Calculated properties

According to r²SCAN, ZnAl2 [P-3m1] has a states at the Fermi level per eV per atom of its element (Zn 3d) of 0.014 and a states at the Fermi level per eV per atom of its element (Al 3p) of 0.25. According to r²SCAN, Zr3Au2Zn4 [C2/m] has an elastic constant (C11) of 194 GPa, an elastic constant (C12) of 82.5 GPa, an elastic constant (C13) of 98.3 GPa, an elastic constant (C22) of 238 GPa, an elastic constant (C23) of 87.7 GPa and an elastic constant (C33) of 160 GPa. At the HSE level, BiSc6O12 [R-3] shows a calculated gap of one spin of 4.26 eV. According to r²SCAN, Gd2HfO5 [C2/c] has a largest spin moment within a sphere of 6.82 μB, a mean spin splitting in the top 1 eV of filled states of 0.033 eV, a mean spin splitting in the bottom 1 eV of empty states of 0.011 eV and a best other order less best altermagnet of 0.1 meV per magnetic atom.